{"compound": "Al in place of Hf paired with a vacancy of O at the 180° domain wall on (010) in polar orthorhombic (Pca21) HfO2", "system": "with the tetragonal pattern kept and the polar layers in register, charge +1, defect at (0, 0, 0) and (0.25, -0.25, -0.25) of the non-polar parent's cell, 3-fold O site, one defect per 53 Å² of wall", "method": "PBEsol on r2SCAN+rVV10 geometries", "remark": "not checked against measurements; uncorrected for its images' field, which can attract the wall", "trapping energy of the defect at the domain wall, positive if attractive [eV]": 0.291, "absolute value of the defect energy difference between the two domains [eV]": 0.037}
{"compound": "Nb-site Sn at the (11-20) 180° domain boundary in R3c LiNbO3", "system": "Y wall, defect charged -1, at (0, 0, 0) of the rhombohedral cell of the unpolarized parent, 82 Å² of wall for each defect", "method": "r2SCAN+rVV10", "remark": "not checked against measurements; uncorrected for its images' field, which can attract the wall", "trapping energy of the defect at the domain wall, positive if attractive [eV]": 0.143, "absolute value of the defect energy difference between the two domains [eV]": 0.000}
{"compound": "Li-site Ta at the (11-20) 180° domain boundary in R3c LiNbO3", "system": "Y wall, defect charged +4, at (0.25, 0.25, 0.25) of the rhombohedral cell of the unpolarized parent, 82 Å² of wall for each defect", "method": "PBEsol on r2SCAN+rVV10 geometries", "remark": "not checked against measurements; a deeper place may be missing; uncorrected for its images' field, which can attract the wall", "trapping energy of the defect at the domain wall, positive if attractive [eV]": 0.060}
{"compound": "Y in place of Hf at the 180° domain wall on (010) in polar orthorhombic (Pca21) Hf0.5Zr0.5O2", "system": "with the tetragonal pattern reversed and the polar layers in register, which is locally Pbca, cations ordered in planes that alternate along c, at +1% biaxial strain across the polar axis, charge -1, defect at (0, 0, 0) of the non-polar parent's cell, one defect per 53 Å² of wall", "method": "LDA on r2SCAN+rVV10 geometries", "remark": "not checked against measurements; uncorrected for its images' field, which can attract the wall", "trapping energy of the defect at the domain wall, positive if attractive [eV]": 0.041, "absolute value of the defect energy difference between the two domains [eV]": 0.000}
{"compound": "Y substituting for Al at the 180° domain wall on (10-10) in wurtzite AlN", "system": "zigzag inversion domain boundary IDB*, +2% biaxial strain in the basal plane, charge state 0, one defect per 93 Å² of wall area", "method": "LDA on r2SCAN+rVV10 geometries", "remark": "not checked against measurements", "trapping energy of the defect at the domain wall, positive if attractive [eV]": 0.164, "absolute value of the defect energy difference between the two domains [eV]": 0.000}
{"compound": "Ge substituting for Al at the 180° domain wall on (10-10) in wurtzite AlN", "system": "zigzag IDB*, defect charge +1 e, 1 defect/93 Å² of domain wall", "method": "HSE06 on r2SCAN+rVV10 geometries", "remark": "not checked against measurements; uncorrected for its images' field, which can attract the wall", "trapping energy of the defect at the domain wall, positive if attractive [eV]": 0.018, "absolute value of the defect energy difference between the two domains [eV]": 0.000}
{"compound": "aluminum substituted on the hafnium site at the 180° domain wall on (110) in ferroelectric Pca2_1 Hf0.5Zr0.5O2", "system": "with the tetragonal pattern reversed and the polar layers in register, cations ordered in planes that alternate along c, charge -1, defect at (0.5, 0.5, 0) of the non-polar parent's cell, one defect per 74 Å² of wall", "method": "r2SCAN+rVV10", "remark": "not checked against measurements; uncorrected for its images' field, which can attract the wall", "trapping energy of the defect at the domain wall, positive if attractive [eV]": 0.156, "absolute value of the defect energy difference between the two domains [eV]": 0.000}
{"compound": "Co substituting for Zn at the 180° domain wall on (21-30) in wurtzite ZnO", "system": "IDB* structure, kink-kink separation 2.5 cells, kink-mediated wall motion using the existing kinks, defect charge state q = 0, areal density 1/(89 Å²) on the wall", "method": "LDA on r2SCAN+rVV10 geometries", "remark": "not checked against measurements; one structure has almost no gap", "trapping energy of the defect at the domain wall, positive if attractive [eV]": 0.036, "absolute value of the defect energy difference between the two domains [eV]": 0.000}
{"compound": "V_O at the 180° (100) DW in polar o-phase Hf0.5Zr0.5O2 (Pca2_1)", "system": "tetragonal pattern preserved, polar layers aligned, layered cation ordering along c, charge state 0, defect at (0.25, 0.25, 0.25) in the nonpolar parent cell, 4-fold coordinated O site, one defect per 51 Å² of wall area", "method": "r2SCAN on r2SCAN+rVV10 geometries", "remark": "not checked against measurements; the fixed cell favours places midway through a step", "trapping energy of the defect at the domain wall, positive if attractive [eV]": 0.008}
{"compound": "scandium substituted on the zirconium site at the 180° domain wall on (010) in ferroelectric Pca2_1 ZrO2", "system": "tetragonal mode preserved across the wall, polar layers in registry, charge state -1, defect at (0, 0, 0) in the nonpolar parent cell, one defect per 54 Å² of wall", "method": "r2SCAN+rVV10", "remark": "not checked against measurements; the wall slides freely from some places; uncorrected for its images' field, which can attract the wall", "trapping energy of the defect at the domain wall, positive if attractive [eV]": -0.002}
{"compound": "paired Ca_Hf and V_O at the 180° DW on (010) in o-Hf0.5Zr0.5O2 (Pca2_1)", "system": "with the tetragonal pattern reversed and the polar layers in register, which is locally Pbca, cations ordered in planes that alternate along c, charge 0, defect at (0, 0, 0) and (0.25, -0.25, 0.25) of the non-polar parent's cell, 3-fold O site, one defect per 53 Å² of wall", "method": "LDA on r2SCAN+rVV10 geometries", "remark": "not checked against measurements", "trapping energy of the defect at the domain wall, positive if attractive [eV]": 0.079, "absolute value of the defect energy difference between the two domains [eV]": 0.001}
{"compound": "vacant O site at the (100)-oriented 180° domain wall in tetragonal-phase PbTiO3", "system": "under SrTiO3 epitaxial constraint on a and b, charge state +2, defect at (0.5, 0.5, 0) in paraelectric-cell coordinates, wall area per defect 65 Å²", "method": "PBEsol on r2SCAN+rVV10 geometries", "remark": "not checked against measurements; the defect partly reverses its neighbours; uncorrected for its images' field, which can attract the wall", "trapping energy of the defect at the domain wall, positive if attractive [eV]": 0.222, "absolute value of the defect energy difference between the two domains [eV]": 0.002}